First-principles data

According to LAK on r2SCAN geometries, an O atom (bonded to 2 In, 1 Ga and 1 Zn; to 1 In, 1 Ga and 1 Zn without the defect; 2.95 Å from the defect) at an O vacancy holding one H (charge +1; as H on metal; the missing O was bonded to 1 In and 2 Ga; nearest metals Ga at 1.8 Å, Ga at 2.0 Å, In at 2.5 Å, In at 3.2 Å and Zn at 3.2 Å) in amorphous InGaZnO4 generated with a cooling rate of 270 K/ps (remark: such values missed their lab check; a learned potential made the glass; includes a lasting rearrangement of the glass) has a ¹⁷O C_Q of 3.38 MHz.